Simulation summary

crystal, space group, case, method, remark, result
titanium disilicide (TiSi2), Fddd, "interstitial Pt diffusion, cell setting with a < b < c", RPBE on r2SCAN geometries, not checked against measurements, "3D migration barrier 1.17 eV; formation energy of the highest transition state for Pt migration, referenced to bulk Pt 2.60 eV"
dinickel silicide (Ni2Si), Pnma, Si self-interstitial (Si_i), PBEsol, the same calculation in r2SCAN missed its lab check on diffusion in compounds; its lowest form is Si on Ni's site plus Ni interstitial, "c-axis migration barrier 0.95 eV; Ea of diffusion along [001], formation energy included, stoichiometric material at 300 °C 5.14 eV; saddle-point energy relative to the unreconstructed defect, along c 0.36 eV"
diffusion of the Al vacancy along the metastable form of the coincidence interface of Al-terminated θ-CuAl2(001) with Ta-terminated WC-type TaN(0001), -, "commensurate 3:15 interface supercell, rotated 15°, TaN strained 0.1%/-3.7%", RPBE, the same calculation in r2SCAN missed its lab check; an idealized interface; may depend on the cell's width; the clean interface may be only metastable, "Em along [010] 0.82 eV; Em along [-100] 0.82 eV; excess migration barrier over bulk for the easiest direction 0.30 eV; migration barrier in the easiest direction minus the bulk's, plus the segregation energy -0.67 eV"
diffusion of the Al vacancy along the (101)[010] symmetric tilt grain boundary in θ-CuAl2, -, -, r²SCAN, not checked against measurements; a lower structure of the clean boundary exists, "Em along [010] 0.69 eV; Em along [-101] 0.69 eV; excess migration barrier over bulk for the easiest direction 0.14 eV; migration barrier in the easiest direction minus the bulk's, plus the segregation energy -0.36 eV"
Rh2Si, Pnma, Si-site vacancy (V_Si), RPBE, the same calculation in r2SCAN missed its lab check on diffusion in compounds; a lower path may exist, "migration energy along the b axis 2.72 eV; E_f + Em for diffusion along [010], stoichiometric crystal at 300 °C 4.06 eV; c-axis migration barrier 2.91 eV; Ea of diffusion along [001], formation energy included, stoichiometric material at 300 °C 4.26 eV"
the Al adatom on Ca-terminated C15 Al2Ca(311), -, "ideal cut, lowest-energy termination", RPBE, the same calculation in r2SCAN missed its lab check on pure metals' adatoms; this ideal face wouldn't be stable in equilibrium, migration barrier parallel to [0-11] 0.71 eV
niobium metal (Nb), Im-3m, "W diffusing by the vacancy mechanism, on the Nb sublattice, in a pair with one Nb vacancy", RPBE on r2SCAN geometries, not checked against measurements, "3D migration barrier 1.35 eV; highest transition-state energy among the impurity hops, referenced to the ground-state impurity–vacancy complex 1.35 eV; Eb(solute–vacancy), with Eb > 0 for attraction 0.08 eV"
Si vacancy on Si-terminated A15 Mo3Si(111), -, "lowest-energy termination, no surface reconstruction", PBEsol, the same calculation in r2SCAN missed its lab check on pure metals' adatoms; may not be converged with the cell's size; this ideal face wouldn't be stable in equilibrium, "saddle-point energy for migration relative to the initial site 2.28 eV; activation energy Q for diffusion, formation plus migration, at exact stoichiometry and 300 °C 3.55 eV"
metallic rhodium (Rh), Fm-3m, vacancy (V_Rh), r²SCAN, "this method missed its lab check on diffusion in compounds, but not in pure metals", activation barrier for hopping 1.90 eV; E_f + Em 3.70 eV
Ni5Al3, Cmmm, "interstitial Al, with the a axis shorter than b", PBEsol, the same calculation in r2SCAN missed its lab check on diffusion in compounds; its lowest form is Al on Ni's site plus Ni interstitial; a lower path may exist, "energy barrier for migration in the a direction, Em 0.91 eV; activation energy for diffusion along a (formation + migration), stoichiometric crystal at 300 °C 4.86 eV; diffusion barrier along [100] with the lowest metastable state along the pathway as the energy zero 0.49 eV; saddle-point energy relative to the unreconstructed defect, along a 0.48 eV; migration energy along the b axis 1.52 eV; E_f + Em for diffusion along [010], stoichiometric crystal at 300 °C 5.46 eV"
Si atom adsorbed on the Si termination of CuAl2-type Ta2Si(211), -, bulk-terminated surface, r²SCAN, "this method missed its lab check on pure metals' adatoms; another, rearranged cut of this plane is lower; this ideal face wouldn't be stable in equilibrium", migration barrier parallel to [-111] 1.35 eV; migration barrier across [-111] 2.13 eV
V_Ru at the Al-terminated (100) surface of CsCl-type RuAl, -, "lowest-energy termination, no surface reconstruction", RPBE, the same calculation in r2SCAN missed its lab check on pure metals' adatoms; uses lower magnetic states in which it wasn't relaxed, "saddle-point energy for migration relative to the initial site 2.34 eV; activation energy Q for diffusion, formation plus migration, at exact stoichiometry and 300 °C 3.71 eV"
β-trisilicon tetranitride, P63/m, "interstitial B diffusion, path: the lowest for long-range travel along one line, charge -1", r²SCAN, not checked against measurements, activation barrier for hopping 0.86 eV
TiTaN2, I41/amd, "interstitial Ru diffusion, atomically ordered alloy", r²SCAN, not checked against measurements, "Em along [010] 0.92 eV; 3D migration barrier 1.09 eV; formation energy of the highest transition state for Ru migration, referenced to bulk Ru 8.62 eV"
4H-carborundum, P63mc, "interstitial O diffusion, path: the lowest for long-range travel within one plane, charge 0", HSE06, not checked against measurements, activation barrier for hopping 3.16 eV
PtAl, P213, Pt-site vacancy (V_Pt), r²SCAN, this method missed its lab check on diffusion in compounds, "activation barrier for hopping 2.40 eV; sum of defect formation energy and migration barrier, stoichiometric crystal at 300 °C 3.95 eV"